* hydroxylated (-111) surface of monoclinic HfO2 with 2.3 terminal and 2.3 bridging OH groups per nm², F atom (in F3S; bonded to S; F-S 1.70 Å) of reacted SF4 (split into F3S (on O) and F (on Hf)), 0.76 nm⁻² coverage: PBEsol ΔSCF on r²SCAN+rVV10 geometries (remark: its lab check passed, but had no case like this; other products may be lower) F 1s core ionization energy (relative to the vacuum level of the surface with no adsorbate, calibrated using one experimental peak) 689.93 eV